Formula, Symmetry, Functional, V/N [Å3/atom]
Ce3TiO8, No. 12, r2SCAN meta-GGA, 12